First-principles data

| formula | space group | case | method | remark | ¹¹⁵In isotropic hyperfine constant [MHz] | anisotropic ¹¹⁵In hyperfine interaction constant b (A∥ = a + 2b) [MHz] |
|---|---|---|---|---|---|---|
| bixbyite diindium trioxide | Ia-3 | Ga–Mo defect pair (Ga_In–Mo_In), charge +1, spin 1, on the In site with 6 O at a mean 2.18 Å and the In site with 6 O at a mean 2.19 Å, about C1 symmetry, nucleus: In with 6 O at 2.11 to 2.28 Å, 3.38 Å from the atom with the most spin | DD-PBE0 on HSE06 geometries | the isotropic part lacks core polarization | 71.6 | 1.15 |